Q: What does r²SCAN on HSE06 geometries give for B on Ga's site next to O on As's site in zinc-blende GaAs (space group F-43m) (charge 0, spin 1/2, about C3v symmetry, nucleus: Ga with 4 As at 2.45 to 2.47 Å, 3.61 Å from the atom with the most spin, mean of 3 alike) (remark: this charge is never the stable one)?
A: The Voronoi atomic spin population ρ is 0.040 electrons.

Task: estimate the LAK on r²SCAN geometries result for a Ga atom (bonded to 4 O; 2.92 Å from the defect) at interstitial H (charge -1; as a hydroxyl; nearest metals Zn at 2.5 Å, Zn at 2.6 Å, In at 2.8 Å, Ga at 2.9 Å and Zn at 3.1 Å) in amorphous InGaZnO4 of low density (5.24 g/cm³) (remark: such values missed their lab check; a learned potential made the glass; the structure isn't a minimum in HSE06; metals trap two of the electrons, and in HSE06 such forms are almost never as stable as charge +1).
Answer: ⁷¹Ga quadrupolar coupling constant C_Q 25.0 MHz

Q: What does harmonic transition-state theory on RPBE//rev-vdW-DF2 give for the reaction Cu(hfac)(cod)* → Cu(hfac)* + cod* on Al-terminated θ-CuAl2(001) precovered with 21.9 Cu per nm² (1.83 nm² cell, cod: 1,5-cyclooctadiene, hfac: hexafluoroacetylacetonate) (remark: the surface itself rearranges; the layer rearranges into a lower form than its reference; an adsorbed state may be short-lived; it may split as it lands; the barrier may be far too high, as the path may not begin at the reactant's lowest pose; counts from the reactant's rearranged layer; the top may be too high, as its layer is in a higher form than the reactant's; the layer is metastable; only an estimate, as no saddle converged; may be too fast, as any rise to the separated fragments isn't counted; the reactant is unbound in this method, so this means little)?
A: The log10 of the rate constant of the forward reaction in s⁻¹ at 200 °C is 8.2, the log10 of the rate constant of the forward reaction in s⁻¹ at 300 °C is 8.9 and the log10 of the rate constant of the forward reaction in s⁻¹ at 400 °C is 9.4.

Task: estimate the HSE06 on r²SCAN geometries result for 4H-SiC (P63mc) with S on 6.25% of the C sites (3.0×10²¹ cm⁻³) (periodic array of neutral dopants, site beside 4 Si (hexagonal), at the undoped r2SCAN lattice, site symmetry 3m, no spin-orbit coupling) (remark: not checked against measurements; the structure may be peculiar to so small a cell; another form is close in energy, and other methods may prefer it; one dopant per cell can't show mixed charge states).
Answer: number of free carriers each dopant contributes to the host bands 0.00

Q: What does r2SCAN give for F-decorated (21$\bar{3}$1) twin boundary in hcp Ru (one solute per 0.93 nm² of boundary area) (remark: only its sign was checked against measurements; the host has moments that may be an artifact)?
A: The Δ(2γ_int) per solute atom in the Rice-Wang model, solute in the as-cleaved position (negative = embrittling) is -3.08 eV and the change in work of separation per unit area (solute left in its as-cleaved position) is -0.53 J m-2.

Q: What does RPBE//r²SCAN+rVV10 give for the etch step *Hf + *OH + HF(g) → *Hf-F + H2O(g) (HF turning OH into H2O) on aminated monoclinic HfO2(001), with 3.8 bridging NH2 and 3.8 bridging OH per nm² (1.06 nm² cell) (remark: not checked against measurements; other bonds change too; the path doesn't form the gaseous product; the surface is metastable, as it has a lower form)?
A: The backward barrier from the adsorbed product state is 0.26 eV.

Q: What does r²SCAN+rVV10//rev-vdW-DF2 give for solid Er2(OtBu)2(C5H5)4 (crystalline molecular solid, P21/c symmetry, primitive-cell Z = 2) (remark: the same calculation in rev-vdW-DF2 missed its lab check on differences between like compounds; melting and decomposition are ignored; a very soft mode may overstate the entropy and pressure)?
A: The log₁₀(P$_{sat}$/Pa) at 25 °C is -13.1, the log₁₀(P$_{sat}$/Pa) at 225 °C is -0.3, the log₁₀(P$_{sat}$/Pa) at 275 °C is 1.4, the log₁₀(P$_{sat}$/Pa) at 325 °C is 2.8 and the T$_{sub}$(P$_{vap}$ = 1 Torr) is 572 K.

Task: estimate the rev-vdW-DF2 result for an ordered monolayer of the thiol C6H5F9S (R-SH → RS* + ½ H2, R = 1H,1H,2H,2H-perfluorohexyl) on bare Au(111) surface (packing density 3.43 molecules/nm², 1 per supercell) (remark: this kind of calculation missed its lab check; without the metal adatoms that real thiolates bind; such tilts were far too large; without the herringbone reconstruction).
Answer: cant angle of the chains from the surface normal 40 °